formula & space group & theory & result \\
\hline
K2HgZnAs2 & P-6m2, #187 & DFT-PBEsol & C44 12.90 GPa \\
InGaSe3 & R-3, #148 & DFT-PBE & C44 10.04 GPa; Poisson's ratio (Voigt–Reuss–Hill average) 0.378; longitudinal sound speed in the polycrystalline material 3.743 km s⁻¹; shear sound speed (polycrystalline) 1.659 km s⁻¹; θD from elastic constants 192.0 K \\